{"compound": "MgFeCr4O8", "space_group": "#216", "method": "spin-polarised G0W0 from HSE06", "margin from the conduction edge up to the lowest empty d level by G0W0 from HSE06 [eV]": 0.00}
{"compound": "MnV2O5", "space_group": "#63", "system": "start: HSE06", "method": "spin-polarised G0W0 from HSE06", "margin from the conduction edge up to the lowest empty d level by G0W0 from HSE06 [eV]": 0.00}
{"compound": "In2V2O7", "space_group": "#8", "system": "start: HSE06", "method": "spin-polarised G0W0 from HSE06", "margin from the conduction edge up to the lowest empty d level by G0W0 from HSE06 [eV]": 0.00}
{"compound": "Bi4MnFe3O12", "space_group": "#1", "method": "spin-polarised G0W0 from HSE06", "margin from the conduction edge up to the lowest empty d level by G0W0 from HSE06 [eV]": 0.00}
{"compound": "Mg2AlCr3S8", "space_group": "R-3m", "method": "spin-polarised G0W0 from HSE06", "margin from the conduction edge up to the lowest empty d level by G0W0 from HSE06 [eV]": 0.00}
{"compound": "HfV2O6", "space_group": "#12", "method": "spin-polarised G0W0 from HSE06", "margin from the conduction edge up to the lowest empty d level by G0W0 from HSE06 [eV]": 0.00}
{"compound": "Ni2SiO4", "space_group": "Fd-3m", "method": "spin-polarised G0W0 from HSE06", "margin from the conduction edge up to the lowest empty d level by G0W0 from HSE06 [eV]": 0.02}
{"compound": "ZnVP2S6", "space_group": "#5", "method": "spin-polarised G0W0 from HSE06", "margin from the conduction edge up to the lowest empty d level by G0W0 from HSE06 [eV]": 0.77}